Calculated properties

rev-vdW-DF2 run on WMo₃Se₂Te₆ [Pm], +1% biaxial strain in the (001) plane finished: E_strained − E_unstrained = 2.286 meV/atom, ⟨σ_∥⟩ (tension positive) = 1.570 GPa
PET-OMat-S+D3(BJ) (machine-learned potential) run on LiBiTeO6 [Imma], +1.5% biaxial strain in the (001) plane finished: E_strained − E_unstrained = 3.831 meV/atom, ⟨σ_∥⟩ (tension positive) = 2.500 GPa
PET-OMAD-S (machine-learned potential) run on Ga5P2As3 [R3m], -4.5% biaxial strain in the (0001) plane finished: E_strained − E_unstrained = 47.78 meV/atom, ⟨σ_∥⟩ (tension positive) = -8.381 GPa
SevenNet-0 (machine-learned potential) run on magnesium zinc oxide Mg₂ZnO₃ [I4/mmm], +1.6% biaxial strain in the (001) plane, other dimensions held finished: E_strained − E_unstrained = 5.316 meV/atom, ⟨σ_∥⟩ (tension positive) = 5.234 GPa
MACE-MPA-0 (machine-learned potential) run on V₆PN₂ [P3̄1m], +2.25% shear strain between [11-20] and [1-100] finished: E_strained − E_unstrained = 1.051 meV/atom, tangential stress = 1.279 GPa
MACE-MPA-0+D3(BJ) (machine-learned potential) run on Sn4GeSe10 [P-3m1], -1.2% uniaxial strain along [1-100] finished: E_strained − E_unstrained = 0.826 meV/atom, uniaxial stress (+ tensile, − compressive) = -0.889 GPa
PBE run on titanium niobium nitride Ti₂NbN₃ [P3̄m1], -1% biaxial strain in the (0001) plane (remark: doubtful) finished: E_strained − E_unstrained = 3.509 meV/atom
PET-OMAD-S+D3(BJ) (machine-learned potential) run on Cd2AsI [P3m1], +3% shear strain between [0001] and [1-100] finished: E_strained − E_unstrained = 0.053 meV/atom, tangential stress = 0.021 GPa
PBE+D3(BJ) run on SnSiO₄ [Cmmm], -2% biaxial strain in the (001) plane finished: E_strained − E_unstrained = 10.49 meV/atom, ⟨σ_∥⟩ (tension positive) = -8.513 GPa
PBEsol run on SiGe [Iba2], +3.6% biaxial strain in the (001) plane finished: E_strained − E_unstrained = 23.90 meV/atom, ⟨σ_∥⟩ (tension positive) = 5.301 GPa
SevenNet-l3i5 (machine-learned potential) run on KBiRu2O6 [Imm2], -3% uniaxial strain along [001] finished: E_strained − E_unstrained = 3.535 meV/atom, uniaxial stress (+ tensile, − compressive) = -3.178 GPa
SevenNet-0 (machine-learned potential) run on Sn₂GeSi [Pmm2], -2.25% uniaxial strain along [100] (remark: doubtful: it relaxed to a cell whose proportions differ from the given one's by over 8%) finished: E_strained − E_unstrained = 0.982 meV/atom, uniaxial stress (+ tensile, − compressive) = -0.503 GPa
PBEsol run on TlGaPAs [Pmm2], -0.75% biaxial strain in the (001) plane finished: E_strained − E_unstrained = 0.851 meV/atom, ⟨σ_∥⟩ (tension positive) = -0.692 GPa
PBEsol run on barium zirconium titanium oxide Ba₂ZrTiO₆ [P4/mmm], +1% uniaxial strain along [001] finished: E_strained − E_unstrained = 1.164 meV/atom, uniaxial stress (+ tensile, − compressive) = 2.678 GPa
PBE run on rutile GeO2 [P42/mnm], +2.25% biaxial strain in the (001) plane finished: E_strained − E_unstrained = 8.032 meV/atom, ⟨σ_∥⟩ (tension positive) = 5.926 GPa
PBE run on LaCuOSe [P4/nmm], -1% biaxial strain in the (001) plane finished: E_strained − E_unstrained = 1.736 meV/atom, ⟨σ_∥⟩ (tension positive) = -1.461 GPa
LDA run on InGaSb2 [P3m1], -3% biaxial strain in the (0001) plane, other dimensions held finished: E_strained − E_unstrained = 22.28 meV/atom, ⟨σ_∥⟩ (tension positive) = -4.163 GPa
LDA run on indium gallium zinc oxide InGaZnO₄ [R3m], -4.5% uniaxial strain along [0001] finished: E_strained − E_unstrained = 13.76 meV/atom, uniaxial stress (+ tensile, − compressive) = -8.359 GPa
MACE-MPA-0 (machine-learned potential) run on titanium vanadium oxide Ti₃VO₈ [Cm], -1.5% biaxial strain in the (001) plane, other dimensions held finished: E_strained − E_unstrained = 6.558 meV/atom, ⟨σ_∥⟩ (tension positive) = -5.911 GPa
PBEsol run on palladium nickel silicide PdNiSi₂ [Pmc2₁], -2.4% uniaxial strain along [100], other dimensions held (remark: doubtful) finished: E_strained − E_unstrained = 5.627 meV/atom
EAM (force field) run on awaruite (Ni₃Fe), -1.2% biaxial strain in the (001) plane finished: E_strained − E_unstrained = 1.684 meV/atom, ⟨σ_∥⟩ (tension positive) = -2.111 GPa
CHGNet 0.3.0 (machine-learned potential) run on MgCdSSe [Pmm2], +1% uniaxial strain along [010] finished: E_strained − E_unstrained = 0.186 meV/atom, uniaxial stress (+ tensile, − compressive) = 0.234 GPa
PBEsol run on PtCd₂Zn intermetallic [P4/mmm], -2% uniaxial strain along [001] (remark: doubtful) finished: E_strained − E_unstrained = 0.570 meV/atom, uniaxial stress (+ tensile, − compressive) = -0.842 GPa
r2SCAN run on ZrTi3Si8 [Amm2], -1.5% uniaxial strain along [100] finished: E_strained − E_unstrained = 2.965 meV/atom, uniaxial stress (+ tensile, − compressive) = -4.200 GPa